First-principles data

## Ca3Ag2Zn2P4 (space group P-3m1), Y substituting for Ca (next to 3 Ag, 6 P and 3 Zn), 1 in 9
PBEsol results
near-Fermi-level density of states (DOS, window half-width ≈ 0.4 eV): 0.218 states/eV per atom